* HCOOH(a) → CHOH(a) + O(a) on the Mo(110) surface with a preadsorbed chlorine density of 8.9 atoms/nm², 1.12 nm² surface supercell: harmonic transition-state theory on r2SCAN+rVV10//rev-vdW-DF2 (remark: the same calculation in rev-vdW-DF2 missed its lab check on clean surfaces' barriers; the layer rearranges into a higher form than its reference, and a lower one may exist; any barrier to entering the layer is left out) log10 of the reaction probability per collision from the gas (300 °C, if the layer doesn't block it) -5.1
* SiF₄ surface species on a Mo₃Si(110) slab with silicon termination: rev-vdW-DF2 (remark: this method missed its lab check) adsorption energy (negative if bound) -0.21 eV, formation energy (against HF(g), SiH4(g) and H2(g)) -5.36 eV
* Si3Ge (P-4m2) with Al on 1.56% of the Ge sites (1.9×10²⁰ cm⁻³), ordered alloy, periodic array of neutral dopants, at the undoped r2SCAN lattice, no spin-orbit coupling: TASK on r2SCAN geometries (remark: not checked against measurements) Fermi level below the valence band edge (undoped host with as many holes in jellium) 0.138 eV
* H-passivated Si(110), one H per top Si, reaction Si-H* + MoO2Cl2 → Si-MoO2Cl* + HCl (ligand exchange on a hydrogen-ended surface), surface cell area 1.25 nm²: HSE06-D3(BJ)//r2SCAN+rVV10 with a ωB97M-V cluster correction (remark: not checked against measurements) adsorption energy before reaction (negative if bound) -0.45 eV, reaction energy (from the separated reactants to the separated products) 0.57 eV, reaction energy (from the separated reactants to the adsorbed products, before desorption) 0.41 eV, desorption energy of the gaseous product 0.16 eV
* aqueous conversion of [VO(H2O2)(O2)2]⁻ (roughly pentagonal pyramidal, singlet, ligand bound by 4 O and 1 OH, protonated at O and coordinated O) to [VO(HO2)2(O2)]⁻ (pentagonal pyramidal, singlet, ligand bound by 4 O and 1 OH, protonated at O and coordinated O), balanced by liquid water; ligand, in any protonation state: peroxide: ωB97M-V/SMD//B3LYP-D4 with no outer waters (remark: not checked against measurements) standard Gibbs energy change at 25 °C -1.1 kJ/mol
* elementary step SiH₂F* + * → SiH₂* + F* on W(110): optB88-vdW//rev-vdW-DF2 (remark: the same calculation in rev-vdW-DF2 missed its lab check) activation barrier from the adsorbed reactant 0.66 eV
* a free-standing (011) film of 8 cation layers cut from polar orthorhombic (Pca21) HfO2, polar axis c, with 2 × (OH⁻ added on the positive face and H⁺ added on the negative face) per 37 Å² cell: r2SCAN+rVV10 (remark: not checked against measurements; it may have no barrier to the lower form; only metastable) effective coordination number in cation layer 7 (counted from the polarization's positive face) 6.2, effective coordination number in cation layer 8 (counted from the polarization's positive face) 5.1
* Ge (germanium) in Fd3̄m, (111) cleavage through a layer of interstitial H, hydrogen sheet concentration 3.58/nm², equivalent to 1 in every 2 primitive planar cells, neutral supercell, to be split at an interlayer distance of 2.46 Å, H in the still intact crystal: r²SCAN Bader charge of H -0.29 e, shortest H-Ge distance 1.71 Å, magnetic moment of H 0.00 μB, expansion normal to the sheet 0.41 Å